Experimentally, SnO (P4/nmm) has an electron affinity of 3.8 eV (printed film about 4 nm thick, UPS). According to DFT-r2SCAN, a sheet of tetragonal SnO (2 layers) has a CBM depth below vacuum of 3.48 eV.

According to PBE+D4, the (10-10) surface of wurtzite SiC (13.3 Å film, hydrogen-capped) has a CBM depth below vacuum of 2.35 eV.

At the DFT-PBEsol level, the (010) surface of monoclinic SiGe₂N₄ (P2₁/m) (4.5 Å film) shows a CBM depth below vacuum of 5.45 eV.

Experimentally, InN (P63mc) has an electron affinity of 5.8 eV. According to DFT-HSE06, the (10-10) surface of wurtzite InN (6.1 Å film) has a CBM depth below vacuum of 4.25 eV.

According to DFT-PBE, the (001) surface of monoclinic YNbO₄ (P2₁) (15.8 Å film) has a CBM depth below vacuum of 0.91 eV.

In experiments on CdSe (hexagonal, P63mc), the electron affinity is 4.95 eV. At the HSE06@PBE level, the (10-10) surface of wurtzite CdSe (P63mc) (7.6 Å film) shows a CBM depth below vacuum of 4.24 eV.

Experimentally, SiO2 (amorphous) has an electron affinity of 0.9 eV (300 K, approximate). According to revTPSS, the (100) surface of monoclinic SiO₂ (P2₁) (13.1 Å film) has a CBM depth below vacuum of 4.54 eV.

At the DFT-PBE level, a sheet of ordered PtSe₀.₂₅S₁.₇₅ (remark: doubtful) shows a CBM depth below vacuum of 4.70 eV.

At the DFT-PBE level, the (11-20) surface of CuPt-ordered In₀.₅Ga₀.₅As (R3m) (4.2 Å film) shows a CBM depth below vacuum of 3.39 eV.

At the PBE+D3(BJ) level, the (11-20) surface of trigonal ordered Cd₀.₅Zn₀.₅Se₀.₅Te₀.₅ (P3m1) (8.7 Å film) shows a CBM depth below vacuum of 3.95 eV.

At the DFT-PBE level, the (010) surface of SbPO4 (P21/m) (18.2 Å film) shows a CBM depth below vacuum of 3.12 eV.

According to DFT-PBE, the (010) surface of orthorhombic Ga₃As₂Sb (Imm2) (18.5 Å film) has a CBM depth below vacuum of 3.97 eV.

According to DFT-PBE, the (10-10) surface of trigonal MgZn₅O₆ (P31m) (14.8 Å film) has a CBM depth below vacuum of 4.83 eV.

At the optB88-vdW level, the (100) surface of orthorhombic ordered Sr₀.₅Ca₀.₅H₂ (Pmn2₁) (5.6 Å film) shows a CBM depth below vacuum of 0.91 eV.

According to DFT-PBEsol, the (110) surface of cubic LuNiP (F-43m) (4.1 Å film) has a CBM depth below vacuum of 3.17 eV.

At the PBE+D4 level, the (100) surface of orthorhombic CdZn₂S₂Se (Imm2) (6.0 Å film) shows a CBM depth below vacuum of 3.92 eV.